Computed values

crystal & system & theory & remark & thermodynamically stable charge state for all Fermi levels in the gap of amorphous InGa$_{3}$Zn$_{2}$O$_{8}$ [e] \\
\hline
Ge_Ga near the a-Al$_{2}$O$_{3}$/a-InGa$_{3}$Zn$_{2}$O$_{8}$ interface & 0.6 Å into the amorphous InGa3Zn2O8 from interface 1, at a site bonded to 4 O & HISS & one site in one model; shallow levels aren't counted & 1 \\